When C on O's site next to La on Hf's site in monoclinic HfO2 (space group P21/c) (charge +2, spin 1/2, on the O site with 3 Hf at a mean 2.08 Å, about C1 symmetry) is calculated with r2SCAN on HSE06 geometries, the N↑ − N↓ summed over all C atoms is 0.62 electrons, the N↑ − N↓ summed over all Hf atoms is 0.09 electrons, the N↑ − N↓ summed over all La atoms is 0.01 electrons and the N↑ − N↓ summed over all O atoms is 0.28 electrons. We ran RPBE//rev-vdW-DF2 on the reaction Ru(C6H6)(chd)(g) + 8 H2(g) → Ru(s) + C6H6(g) + 6 CH4(g) (chd: 1,3-cyclohexadiene) (remark: this method missed its lab check, putting depositions too far uphill) and found that its ΔE_rxn (electronic) is -8.33 eV, its reaction free energy at 200 °C with each gas at 1 bar is -6.51 eV, its reaction free energy at 300 °C with each gas at 1 bar is -6.37 eV and its reaction free energy at 400 °C with each gas at 1 bar is -6.20 eV. We ran B3LYP-D4/C-PCM on the wet chemical oxidation of the Al-N bond in AlN (cluster model AlCl2(H2O)-NH2) by aqueous H2O2 (stepwise oxidation mechanism, 3 additional explicit waters, etchant concentration 1 mol/L) (remark: this method missed its lab check; B3LYP-D4 and ωB97M-V disagree, so the saddle may be misplaced; the metal has fewer neighbors than in many solids, so may react far more easily than its film; the metal may hold too few waters; ωB97M-V's barriers on metals are below measured ones) and found that its ΔG(lower → upper point) at T = 25 °C using the barrier-determining pair from ωB97M-V is 127.7 kJ/mol. When an O atom (bonded to 2 Ga and 2 Zn at 1.85 to 2.35 Å) in amorphous Ga-Zn-O with Ga:Zn = 1:5 (defect-free quenched configuration #4) is calculated with LAK on r2SCAN geometries (remark: such values missed their lab check; a learned potential made the glass; the sign means little, as η is near 1), the ¹⁷O quadrupolar coupling constant C_Q is -3.88 MHz. When interstitial vanadium (V, which isn't a vacancy) in rutile SnO2 (space group P42/mnm) (in the lowest form on its migration path) is calculated with GGA-PBEsol (remark: not checked against measurements), the relaxation volume in charge state +4 with the Fermi level at the valence band maximum is 11.2 Å³ and the relaxation volume (charge state +4, electron reservoir at the CBM) is 45.6 Å³. When Ruddlesden-Popper Sr4Ti3O10 with 2 La for Sr and 2 Sc for Ti in 2 formula units (lowest arrangement found, stress-free, space group P1) is calculated with r2SCAN+rVV10 (remark: not checked against measurements; the Ruddlesden-Popper cell can't hold tilts that may lower it), the fraction of O character at the top of the valence band is 0.96 and the Ti character of the CBM is 0.94. When the etch step (*Ge)GeH3 → *GeH + GeH2(g) (GeH2 leaving; once the site has reacted with 2 H2) on Ge(111) with a monolayer of H (one on each outermost Ge atom) (1.25 nm² surface cell) is calculated with r2SCAN+rVV10 (remark: its k-points omit Γ, so the gap may be too wide), the HOMO level of the slab before the etch step (E_vac = 0) is -4.74 eV and the vacuum-referenced lowest unoccupied eigenvalue of the slab prior to the step is -3.20 eV. When the recoil ejection of WH from the surface of initially clean W(110) with 1.2 H atoms added per nm² (kick along the outward normal to the group WH as a whole with ligands that it shared with its neighbours, which has 10 W-W and 2 H-W bonds to the surface and whose W lies 1.10 Å below the highest atom, 0.85 nm² cell at 0 K) is calculated with r²SCAN (remark: this method missed its lab check on differences between elements' cohesive energies), the single-point removal energy of neutral WH with no geometry optimization is 10.93 eV. We ran r2SCAN+rVV10 on an Al atom (in C3H8AlO2; bonded to 2 O, and to 2 O of the surface) of the adsorbed product of the step O-AlMe(OiPr)* + H2O → O-Al(OH)(OiPr)* + CH4 (earlier: AlMe2(OiPr) monomer binds at O-H and loses Me as CH4) on amorphous Ta2O5 with 4.7 OH per nm² (coverage 0.79 per nm²) (remark: one small patch, and a learned potential made the glass; the surface is metastable, as it has a lower form; the product may have lower forms) and found that its min. Al-O bond distance is 1.72 angstrom, its largest bonded Al–O distance is 1.73 angstrom, its Al–O(surf) bond length is 1.82 angstrom and its perpendicular height above the outermost heavy atom of the adsorbate-free substrate is -0.3 angstrom. We ran RPBE ΔSCF on r2SCAN+rVV10 geometries on a Cl atom (in ClSi; bonded to Si) of reacted SiHCl3 (split into ClSi (on Ta), H (on Ta) and 2 × Cl (on Ta)) on bare (110)-oriented tantalum surface (adsorbed at a surface density of 0.81 × 10¹⁴ per cm²) (remark: not checked against measurements; other products may be lower) and found that its Cl 2p3/2 binding energy shift relative to Cl bonded to Si in gas-phase SiHCl3 (work function of the adsorbate-free surface added) is -3.03 eV. When a ferroelectric Pca2_1 ZrO2(001) film sandwiched between Ti-terminated TiN(111) electrodes under short-circuit conditions (8 cation planes thick, rock-salt TiN strained to fit the film, abrupt single-domain model, polarization counted from cubic fluorite, with 1/2 H added for each outermost cation at its top interface, polarized away from the top interface) is calculated with RPBE on r2SCAN+rVV10 geometries (remark: not checked against measurements; a band edge is near the Fermi level in r2SCAN+rVV10, so carriers may spill into the film), the electric field across the film thickness (negative when opposing the polarisation) is -2.2 MV/cm. When a C atom (in C2H5OSb; bonded to 3 H and C) of the adsorbed product of the step O-Sb(OEt)2* + H → O-Sb(OEt)* + EtOH (earlier: Sb(OEt)3 binds at O-H and loses OEt as EtOH) on (101) face of alpha-cristobalite SiO2 carrying 4.9 hydroxyls per square nanometre as single silanols (adsorbed at a surface density of 0.61 × 10¹⁴ per cm²) is calculated with r2SCAN on r2SCAN+rVV10 geometries (remark: the product may have lower forms), the C Bader charge (ground state) is 0.04 e.